First-principles data

Calculations on [CoCl₃(H₂O)₃]⁻ in aqueous solution (octahedral, quartet) with B3LYP-D4/C-PCM with 12 explicit outer waters yield an av. Co–Cl bond distance of 2.479 angstrom, a mean Co–O(water) bond distance of 2.179 angstrom, a nHB donated to outer-shell waters of 5 and a number of H-bonds accepted by the solute from the outer waters of 9. With B3LYP-D4/C-PCM with 12 explicit outer waters, we obtain for the CoCl₆³⁻ ion in water solution (octahedral, singlet) (remark: a closed shell was kept, though an open one is lower; a species often fell apart among outer waters) an av. Co–Cl bond distance of 2.316 angstrom, a nHB donated to outer-shell waters of 0.00 and a number of H-bonds accepted by the solute from the outer waters of 12. Calculations on [CoCl₃(OH)]2- in aqueous media (tetrahedral, quartet) with B3LYP-D4/C-PCM with 12 explicit outer waters yield an av. Co–Cl bond distance of 2.338 angstrom, a mean bond length ⟨Co–OH⟩ of 1.941 angstrom, a nHB donated to outer-shell waters of 1 and a number of H-bonds accepted by the solute from the outer waters of 8.